the 180° domain wall on (010) in polar orthorhombic (Pca21) ZrO₂ (unflipped tetragonal pattern, in-register polar layers, under +3% (a) and 0% (b) strain orthogonal to the polar axis) was studied in HSE06 on r2SCAN+rVV10 geometries (remark: not checked against measurements), where its σ_DW equals 208.5 mJ/m² and its DW motion barrier for a uniform one-step displacement of the whole wall, O confined to its cation tetrahedron equals 38.4 mJ/m².